Computed values

* InAu$_{2}$Sb (R-3m), +2.4% uniaxial strain along [1-100]: HSE calculated VBM–CBM gap 0.00 eV
* CaTl$_{2}$I$_{4}$ (C2/m), -3.6% uniaxial strain along [010]: GW (G0W0 from r2SCAN) calculated VBM–CBM gap 3.93 eV
* YSc$_{5}$WO$_{12}$ (P1), +2% biaxial strain in the (001) plane: DFT-LDA calculated VBM–CBM gap 3.14 eV
* NaCaTeI (R3m): DFT-LDA calculated VBM–CBM gap 2.38 eV
* NaYRuH$_{6}$ (F-43m), -1.6% biaxial strain in the (111) plane: vdW-DF-cx calculated VBM–CBM gap 2.54 eV
* ordered BeS$_{0.5}$Se$_{0.5}$ (I-42d): HSE calculated VBM–CBM gap 3.72 eV
* Ba$_{2}$NF (R-3m): HSE calculated VBM–CBM gap 1.91 eV
* V$_{2}$Ni$_{2}$PtPd (Pmm2), -1.5% biaxial strain in the (100) plane, other dimensions held: GGA-PBEsol calculated VBM–CBM gap 0.00 eV
* K$_{2}$AuCl$_{4}$ (P4/mmm): HSEsol (remark: doubtful: a missing or small moment may come from starting with too little spin, or none) calculated VBM–CBM gap 0.00 eV
* RbKAuAs (P2$_{1}$/m), -0.75% biaxial strain in the (010) plane: DSH calculated VBM–CBM gap 2.04 eV
* Ag$_{2}$ScAlO$_{4}$ (P-6m2), 2 + 2 superlattice: HSE calculated VBM–CBM gap 2.96 eV
* AsPO$_{4}$ (Cmcm): HSE calculated VBM–CBM gap 5.13 eV